Simulation summary

Q: What does PBEsol give for post-perovskite CaO₃Rh?
A: The bulk resistivity at room temperature is 140.0 uOhm cm.